compound; symmetry; case; functional; remark; result; measured
pseudobrookite-type O5Sc2Ti; -; (001)-plane biaxial strain: +1.6%; r2SCAN meta-GGA; doubtful; electron effective mass 3.94 m_e; -
H6SnTi; Fm-3m, #225; -; PBEsol+DMFT; -; "largest long-lived d-shell local moment in the paramagnetic state 2.076 Bohr magnetons; maximum instantaneous local moment of a d shell 2.277 Bohr magnetons"; -
CaFe3O4; Pm-3m, #221; 120° spin structure; DFT (PBEsol); -; "density of electronic states g(E) within roughly 0.2 eV on either side of the Fermi level 0.944 states/eV per atom; largest local spin magnetic moment μ_spin 3.363 Bohr magnetons; total energy with respect to the ferromagnetically initialised state 153.4 meV per Fe atom"; -
TaNi7; I4/mmm; -; mBEEF; doubtful: it includes the strain energy of another functional's geometry; heat of formation -0.1 eV per atom; -
CdMgSe3Zn; P63mc, #186; at 1.5 GPa; HSE06 hybrid DFT; -; volume per atom 25 Å³ per atom; -
Sn3Si3N8; C2; +1% uniaxial strain along [001]; HSE06 hybrid DFT; -; volume per atom 12 Å³ per atom; -
MnNi5Pt2; Cmmm, #65; lattice fixed to that of MnFe2Ni5; SCAN; -; net magnetization 1.0 μB/atom; -
BrClCuO2Sr2; I4mm, #107; -; AM05; -; volume per atom 19 Å³ per atom; -
NbS6SnV; Cm, #8; -; rev-vdW-DF2; -; net magnetization 0.1 μB/atom; -
Bi2Ga2S3Te3; R3m; -; r2SCAN+rVV10; -; "mass per unit volume 6.512 g/cm^3; average nearest-neighbor distance ⟨d_NN⟩ 2.777 Å; unit-cell parameter a 3.961 Å; c lattice constant 58.35 Å; mean Bi-site bond distance (CN = 6) 2.972 Å"; -
HfPd4Sb4Ti2; Ama2, #40; -; MS2; doubtful: it includes the strain energy of another functional's geometry; heat of formation -0.7 eV per atom; -
fcc Ag; -; -; PET-OMat-S (machine-learned potential); -; incompressibility 87 GPa; bulk modulus = 100.7 GPa (300 K)